formula & symmetry & case & method & remark & result \\
\hline
hydroxylated monoclinic ZrO2(-111) surface with a bridging OH density of 4.5 nm⁻² & - & reaction O-H* + HfCl4 → O-HfCl3* + HCl (first ligand exchange), 1.33 nm² supercell & r²SCAN+rVV10 & - & zero-point correction to the transition-state energy (relative to the separated reactants) 0.00 eV; zero-point correction to the reaction energy (from the separated reactants to the separated products) -0.10 eV \\
RuAl & Pm-3m & Al_Ru–V_Ru defect complex & RPBE + transition-state theory with r²SCAN vibrations & the same calculation in r2SCAN missed its lab check on diffusion in compounds; uses lower magnetic states in which it wasn't relaxed & log10 of the defect's own diffusion coefficient in cm²/s at 300 °C -22.0 \\
Si(100)-(2×1):H with H–Si–Si–H dimers & - & Ni atom (in C10H10Ni; bonded to 8 C) of reacted NiCp2 (inserted into a surface Si-Si bond), at a coverage of 0.85/nm² & r²SCAN ΔSCF on r²SCAN+rVV10 geometries & not checked against measurements; other products may be lower; less sure for a transition metal in a compound & core-level Ni 2p3/2 binding-energy shift (relative to Ni bonded to 4 C in gaseous Ni(CO)4) -3.55 eV; initial-state part of the Ni 2p3/2 shift (relative to Ni bonded to 4 C in gaseous Ni(CO)4) -2.24 eV; final-state (screening) part of the Ni 2p3/2 shift (relative to Ni bonded to 4 C in gaseous Ni(CO)4) -1.31 eV \\
the aqueous cleavage of the Ge-O bond of GeF3-OSiH3 (a cluster model of SiGe's oxide) by HF & - & 3 further explicit waters, etchant at 1 mol/L, associative path & ωB97M-V/SMD//B3LYP-D4 & this method missed its lab check; the change with temperature is unreliable & Gibbs energy barrier at 80 °C (largest rise from the reactants or any minimum reached first) 45.1 kJ/mol; log10 of the Eyring rate per bond in s⁻¹ (80 °C, 1 mol/L of etchant) 6.2 \\
gas-phase DEA reaction e⁻ + FeBr → Fe⁻ + Br & - & - & ωB97M-V//ωB97X-D3(BJ) & not checked against measurements; unsure, as CCSD(T) disagrees; includes a large, rough spin-orbit shift; a ground state's spin is unsure & thermochemical threshold energy at 0 K 2.55 eV \\
antipolar orthorhombic (Pbca) HfO2 with Ti on 6.25% of the cation sites & - & clamped to the polar phase's (111) plane at -3% biaxial strain, in its own lowest orientation, one quasi-random Hf30Ti2O64 cell & HSE06 on r²SCAN+rVV10 geometries & not checked against measurements & highest filled level relative to the polar Pca21 film's (aligned at the anions) -0.15 eV; lowest empty level relative to the polar Pca21 film's (aligned at the anions) -0.05 eV \\
Ge–H bond cleavage in the germanium cluster model GeH(GeH3)2-H by OH⁻ in aqueous solution & - & 3 additional explicit water molecules, 1 M etchant, direct pathway without adduct formation & r²SCAN-D4/SMD//B3LYP-D4 & this method missed its lab check; no saddle was found, so a constrained structure stands in for it & Gibbs energy of the first transition state relative to the separated reactants (Ge-O forms and Ge-H breaks, 25 °C) 124.5 kJ/mol \\
polar orthorhombic (Pca21) Hf0.5Zr0.5O2 with Y on 12.5% of the cation sites and Ta on 12.5% of the cation sites & - & stress-free, one quasi-random Hf12Zr12Y4Ta4O64 cell, single domain, axis 1 the long one and 3 along the polarization as counted from fluorite & HSE06 & not checked against measurements & elastic constant C44 89 GPa; elastic constant C55 76 GPa; elastic constant C66 119 GPa \\
symmetric tilt grain boundary in hcp Ru with tilt axis [1-210] and grain boundary plane (40-43) & - & - & PBEsol + Landauer transport & the same calculation in r2SCAN missed its lab check & specific resistance 0.682 fΩ m²; mean electron reflection probability 51.5 %; Landauer conductance per area 0.7545 ×10¹⁵ S/m² \\
amorphous In-Ga-Zn oxide (In:Ga:Zn = 3:1:2) & - & O atom (neighbours In at 2.05 Å (which has 5 O), In at 2.08 Å (5 O), In at 2.31 Å (6 O), In at 2.56 Å (6 O)), defect-free, quenched sample 3, 1 eV broadening, energy scale calibrated to ZnO's measured peak & r²SCAN with half a core hole & such values missed their lab check; a learned potential made the glass & onset of the O K-edge absorption (where the cross-section reaches 0.25 Mb) 531.38 eV; centroid of the O K-edge absorption (over 528 to 548 eV) 538.23 eV; peak energy of the O K-edge absorption (1st of 3 peaks) 533.2 eV; peak energy of the O K-edge absorption (2nd of 3 peaks) 536.9 eV; peak energy of the O K-edge absorption (3rd of 3 peaks) 544.8 eV \\
adsorbate-free amorphous HfO2 & - & reaction Hf* + NbF5(g) → [1 Nb in Hf's place, with 1 F adsorbed]* + HfF4(g) at a top Hf atom (originally bonded to 5 O), 1.19 nm² supercell & r²SCAN+rVV10 & not checked against measurements; one patch of a glass that a learned potential made & reaction energy of the conversion -1.20 eV \\
uptake of one C3H4O4 molecule by [Ti(OH)4(H2O)2](aq) to produce [TiO(C3H2O4)(H2O)3](aq) with loss of 2 H2O & - & ligand, in any protonation state: malonate & DLPNO-CCSD(T)/CBS//B3LYP-D4 plus ωB97M-V/SMD solvation with no outer waters & not checked against measurements, and ωB97M-V/SMD's mean absolute error on binding constants is 8.1 log units & log10 of the equilibrium constant at 25 °C 15.7 \\
SiO2(101) (α-cristobalite, 4.9 single silanols/nm²) & - & band of the rock of CH3 bonded to Si (the 2nd highest in wavenumber of 4 such; one mode per cell) at the reacting site after the step O-H* + SiMe3Cl → O-SiMe2Cl* + CH4, 1.6 nm² surface cell & PBEsol & not checked against measurements; the product may have lower forms & infrared intensity (per cell, field normal to the surface) 3.0 km/mol \\
amorphous Al2O3 with 7.2 OH per nm² & - & etch step *Al + *OH + HF(g) + NH3(g) → *Al-F + H2O(g) + NH3(g) (HF turning OH into H2O, with NH3 as the proton's relay), 1.11 nm² cell & transition-state theory on HSE06-D3(BJ)//r²SCAN+rVV10 & not checked against measurements; a barrierless path may exist; one patch of a glass that a learned potential made; the products lie above the transition state; the surface is metastable, as it has a lower form & log10 of the rate constant of crossing the barrier in s⁻¹ (from the adsorbed state, 25 °C) 6.9; log10 of the rate constant of crossing the barrier in s⁻¹ (from the adsorbed state, 250 °C) 9.3; log10 of the rate constant of crossing the barrier in s⁻¹ (from the adsorbed state, 600 °C) 10.6 \\
As in place of N at the 180° domain wall on (11-20) in wurtzite AlN & - & the armchair inversion boundary, charge 0, one defect per 107 Å² of wall & PBEsol on r²SCAN+rVV10 geometries & not checked against measurements & binding energy to the wall (positive if they attract) 0.029 eV; size of its energy difference between the two domains 0.000 eV \\
Si3Ge (P-4m2) with As on 2.08% of the Si sites (7.5×10²⁰ cm⁻³) & - & ordered alloy, periodic array of neutral dopants, site beside 2 Si and 2 Ge, at the undoped r2SCAN lattice, a competing form, moved to the site beside 4 Si, site symmetry -42m & r²SCAN & not checked against measurements & energy relative to the preferred form with site symmetry mm2 0.04 eV; mean nearest-neighbor distance of As 2.432 Å; displacement of As from the lattice site 0.00 Å \\
SiO2-covered Si(001) (model #3) & - & Si atom (bonded to 1 O at 1.61 Å, 1 S at 2.12 Å and 2 Si at 2.29 to 2.30 Å; bonded to the added S; 2.7 Å into the Si from the interface) at a regular Si-Si bond with added S (charge 0; 1.5 Å into the Si from the interface) in a stack & HSE06 ΔSCF & atoms' shifts narrowly missed their lab check; one small model of the interface; the frozen core made Si's shifts 12% too large in test molecules & core-level Si 2p binding-energy shift (relative to the mean line inside the Si without the defect) 1.11 eV \\
amorphous In-Zn oxide (In:Zn = 2:1) & - & In atom (bonded to 6 O; to 5 O without the defect; 3.90 Å from the defect) at an O vacancy (charge +2; the missing O was bonded to 4 In; nearest metals In at 2.0 Å, In at 2.1 Å, In at 2.3 Å, In at 2.6 Å and In at 3.4 Å) & LAK on r²SCAN geometries & such values missed their lab check, which had only other elements; a learned potential made the glass & quadrupole coupling C_Q of ¹¹⁵In 334 MHz \\
Ge & P63/mmc & I_2 stacking fault on (0001) & r²SCAN & - & fault energy -85.0 mJ/m²; fault energy before relaxation -81.7 mJ/m² \\
O-loss channel forming CH2F⁻ in DEA to gaseous CH2FO & - & parent molecule: fluoromethoxy radical & CCSD(T)//ωB97X-D3(BJ) & not checked against measurements & thermochemical threshold energy at 0 K 4.09 eV \\
the gas-phase dissociative ionization e⁻ + tBu-dad → (CH3)3CNCHCHN + tBu⁺ + 2 e⁻ & - & parent molecule: 1,4-di-tert-butyl-1,4-diazabutadiene & B2GP-PLYP-D3(BJ)//ωB97X-D3(BJ) & this method's mean absolute error is over its lab check's limit & thermochemical threshold energy at 0 K 9.90 eV \\
gas-phase dissociative ionization e⁻ + SiH3(CH2tBu) → SiH3⁺ + CH2tBu + 2 e⁻ & - & - & B2GP-PLYP-D3(BJ)//ωB97X-D3(BJ) & not checked against measurements & thermochemical threshold energy at 0 K 11.57 eV \\
gaseous GaMe2(SMe)⁺ & - & doublet, cation of: (methanethiolato)dimethylgallium & ωB97X-D3(BJ) & - & zero-point energy 3.009 eV \\
AlN (wurtzite), Li content 8.33% and Hf content 16.7% of cation sites & - & zero pressure, one Al36Hf8Li4N48 SQS & LDA & not checked against measurements & lattice constant a 3.191 Å; lattice constant c 4.941 Å \\
clean Cu(111) vs. amorphous SiO2 with 4.1 OH/nm² & - & initial uptake of methoxo(methyl)bis(methylcyclopentadienyl)hafnium after the inhibitor 3-hexyne (100 Pa; a full layer wherever it stays), under 10 Pa of precursor & transition-state theory on rev-vdW-DF2//r²SCAN+rVV10 (no better than guessing on published processes) & this method missed its lab check on sticking probabilities; first steps on ideal surfaces, not a film's selectivity; one patch of a glass that a learned potential made; the limits are for a further step that takes 1 s or no time; the reference surface relaxed to a lower form; the slab has a lower form; this approach missed its lab check on selectivity; uptake on Cu(111) is rough & lower limit of log10 of the uptake rate on Cu(111) over that on SiO2 (150 °C) -11.7; lower limit of log10 of the uptake rate on Cu(111) over that on SiO2 (350 °C) -8.3; upper limit of log10 of the uptake rate on Cu(111) over that on SiO2 (150 °C) -3.4; upper limit of log10 of the uptake rate on Cu(111) over that on SiO2 (350 °C) -2.7 \\
C at the asymmetric 33.6° grain boundary (-2 -13 5)/(-3 -3 2) (Σ33) in bcc Mo & - & lowest-energy structure located, 1.43 solutes per nm² & r²SCAN + Landauer transport & this method missed its lab check on pure metals' clean boundaries & specific resistance added to the clean boundary's 0.047 fΩ m²; specific resistance 0.885 fΩ m²; mean electron reflection probability (incident from the (-2 -13 5) grain) 52.1 %; mean electron reflection probability (incident from the (-3 -3 2) grain) 51.5 %; Landauer conductance per area 0.5852 ×10¹⁵ S/m² \\
R-type WSe2 homobilayer with AbA BcB stacking & - & stacking listed bottom to top, anions in uppercase, symmetric dual-gate doping, electronic temperature 300 K, fixed atomic positions & r²SCAN+rVV10 & not checked against measurements & share of the carriers on layer 1 from the bottom with 0.3×10¹³ electrons per cm² 0.62; share of the carriers on layer 2 from the bottom with 0.3×10¹³ electrons per cm² 0.38; share of the carriers on layer 1 from the bottom with 1×10¹³ electrons per cm² 0.59; share of the carriers on layer 2 from the bottom with 1×10¹³ electrons per cm² 0.41; share of the carriers on layer 1 from the bottom with 3×10¹³ electrons per cm² 0.56; share of the carriers on layer 2 from the bottom with 3×10¹³ electrons per cm² 0.44 \\
gaseous MoO(OH)2 & - & name: dihydroxooxomolybdenum & ωB97X-D3(BJ) & a ground state's spin is unsure & zero-point energy 0.765 eV; lowest harmonic wavenumber 78 cm-1; highest harmonic wavenumber 3939 cm-1 \\
amorphous 1:3:2 indium-gallium-zinc oxide & - & O atom (bonded to 1 Ga and 2 Zn; to 1 In, 1 Ga and 1 Zn without the defect; 2.84 Å from the defect) at interstitial H (charge +1; as a hydroxyl; nearest metals Ga at 2.3 Å, Zn at 2.7 Å, In at 2.7 Å, Ga at 2.9 Å and In at 2.9 Å) & r²SCAN & such values missed their lab check; a learned potential made the glass & quadrupole coupling C_Q of ¹⁷O 4.36 MHz; field-gradient asymmetry η 0.28 \\
ScAu2 & I4/mmm & r²SCAN geometry & LAK & - & ballistic conductance per area (across the (001) plane) 0.430 ×10¹⁵ S/m²; ballistic conductance per area (across the (100) plane) 0.447 ×10¹⁵ S/m²; ballistic conductance per area (across the (110) plane) 0.487 ×10¹⁵ S/m²; ballistic conductance per area (across the (101) plane) 0.461 ×10¹⁵ S/m²; ballistic conductance per area (across the (111) plane) 0.480 ×10¹⁵ S/m² \\
C3≡Si• dangling bond near the SiO2/4H-SiC polar-face interfaces, model 3 & - & 0.6 Å into the 4H-SiC from interface 1, the Si face, (0001), of 4H-SiC against SiO2, total charge 0, reaction: Si• + H2 → Si-H + H & HSE06 + transition-state theory with a kT/h prefactor & one path at one site in one model; the released atom ends up bonded, not free; the reactants have a lower arrangement; this method missed its lab check & log10 of the zero-point-corrected forward rate per second (at 125 °C) 8.7; log10 of the zero-point-corrected forward rate per second (at 400 °C) 10.6 \\
CH3NH2 adsorbed on Si-terminated TaSi2(10-12) & - & - & rev-vdW-DF2 & this method missed its lab check & adsorption energy (negative if bound) -1.04 eV; formation energy (against CH4(g), NH3(g) and H2(g)) 0.00 eV \\